Compound & Space group & System & Functional & Remark & Result \\
\hline
Fe$_2$PdAl$_2$B$_2$ & Cmmm & neutral V$_\text{B}$, 35-atom cell & MGGAC & doubtful & total spin magnetic moment of the cell 13.95 μ_B \\
hexagonal LiO & P63/mmc & Cu substituting for Li (site 2 of 2), 25% Cu & PBEsol & - & total spin magnetic moment of the cell 1.999 μ_B; largest local magnetic moment (spin contribution) 0.740 μ_B \\
chalcopyrite AgAlS$_2$ & I-42d & Er at the Ag position, 1 in 8 & HSEsol & doubtful & total spin magnetic moment of the cell 2.001 μ_B; largest local magnetic moment (spin contribution) 2.056 μ_B \\
TlCdCl$_3$ & Imma & Hg$_\text{Tl}$, 1 in 6 & HLE17 & - & total spin magnetic moment of the cell 1 μ_B; largest local magnetic moment (spin contribution) 0.488 μ_B \\
open-framework Si (Si24) & - & Mo$_\text{Si}$ (site 3 of 3), 1 in 36 & PBEsol & - & total spin magnetic moment of the cell 2 μ_B; largest local magnetic moment (spin contribution) 1.225 μ_B \\
LiVSe$_2$ & R3m & Sn$_\text{V}$, 1 in 7 & MS-B86bl & - & total spin magnetic moment of the cell 11 μ_B; largest local magnetic moment (spin contribution) 1.975 μ_B \\
Sn$_2$Si$_3$C$_2$Ge$_3$ & C2 & Fe$_\text{Sn}$, 1 in 6 & LDA & - & total spin magnetic moment of the cell 1.939 μ_B; largest local magnetic moment (spin contribution) 1.885 μ_B \\
MnAu$_2$Ga & Fm-3m & Ge$_\text{Ga}$, 1 in 8 & r2SCAN & doubtful & total spin magnetic moment of the cell 34 μ_B \\
cubic BaZrO$_3$ & Pm-3m & Rh$_\text{Zr}$, 1 in 7 & PBEsol & - & total spin magnetic moment of the cell 0.999 μ_B; largest local magnetic moment (spin contribution) 0.581 μ_B \\
SiS$_2$ & P2$_1$/c & In$_\text{Si}$, 12.5% In & LDA & - & total spin magnetic moment of the cell 0.995 μ_B; largest local magnetic moment (spin contribution) 0.330 μ_B \\
Cu2MnGeS4 & Pmn21 & neutral H interstitial, 32-atom cell & vdW-DF & - & total spin magnetic moment of the cell 19 μ_B; largest local magnetic moment (spin contribution) 4.295 μ_B \\
Rb$_2$ThPbS$_4$ & P2/m & neutral Pb$_\text{Th}$, 32-atom cell & HSE06 & doubtful & total spin magnetic moment of the cell 2 μ_B \\